First-principles data

PBEsol run on BaLaNiRuO6 in I-4, (100) surface, 11.1 Å film finished: largest spin moment on one atom = 1.479 μB
HSE12 run on Pt2Si in P31m, No. 157, substitutional tin impurity at the platinum site (11-fold site), 1 in every 18 substituted finished: density of states within about 0.4 eV of the Fermi level = 0.174 states/eV per atom
HISS run on SnAlO3 in P-31m, No. 162, (11-20) surface, 7.5 Å thick layer (remark: doubtful: it includes the strain energy of another functional's geometry) finished: surface energy = 1.10 J/m²
r2SCAN run on In5NiCo4 in P4/mmm, No. 123, (1 1 0) surface, 6.5 Å thick layer (remark: doubtful) finished: surface energy = 0.98 J/m²
PBEsol run on AlIn2NAs2 in P3m1, No. 156 (remark: without LO-TO splitting) finished: top optical phonon = 498 cm⁻¹
r2SCAN run on Pd7Cu4In in P-1, (001) surface, 13.2 Å film finished: mean distance to the nearest neighbour = 2.633 Å, distance between the film's outermost nuclei = 11.22 Å, shortest distance between two atoms = 2.601 Å
HSE06 run on wurtzite-derived BeSiN2, (0 1 0) surface, 14.4 Å thick layer finished: calculated band gap = 4.86 eV
PBEsol+DMFT run on FeGa5 in I4/mcm finished: largest lasting moment of a d shell in the paramagnet = 0.716 μB, largest instantaneous moment of a d shell = 1.824 μB
PBEsol run on Bi2Ag2Ba in P-1, No. 2, substitutional indium impurity at the silver site (6-fold site), 1 in every 12 substituted finished: density of states within about 0.4 eV of the Fermi level = 0.262 states/eV per atom
r2SCAN run on ScInN2 in Pmma, O substituting for N (next to 5 In and 1 Sc), 1 in 16 finished: substitution energy = -2.15 eV
HSEsol run on B20 AlPt in P2_13, No. 198, substitutional manganese impurity at the platinum site, 1 in every 16 substituted finished: density of states within about 0.4 eV of the Fermi level = 0.120 states/eV per atom, spin polarisation near the Fermi level = -28.05 %, net spin moment of the cell = 4.339 μB, largest spin moment on one atom = 4.102 μB
PBEsol run on Ti4HfC2N3 in R3m, No. 160, substitutional zirconium impurity at the titanium site (site 3 of 4), 1 in every 16 substituted finished: substitution energy = 0.33 eV
HSE06 run on PdPtFe3Mn, thin film exposing the (110) face, thickness ≈ 8 Å, indices referred to the ordered cell (remark: doubtful) finished: work function = 4.72 eV
PBEsol+D3(BJ) run on InNaGe2O6 in C2/c, No. 15, neutral germanium monovacancy, 40-atom cell, chemical potentials of the pure elements (remark: doubtful: it includes the strain energy of another functional's geometry) finished: defect formation energy = 8.38 eV
HSE06 run on SnCoMg2 in P6_3/mmc, No. 194, substitutional indium impurity at the tin site, 1 in every 8 substituted finished: density of states within about 0.4 eV of the Fermi level = 0.478 states/eV per atom
TM run on K2Se5 in C2/m, No. 12, (0 1 0) surface, 12.4 Å thick layer (remark: doubtful: it includes the strain energy of another functional's geometry) finished: surface energy = 0.32 J/m²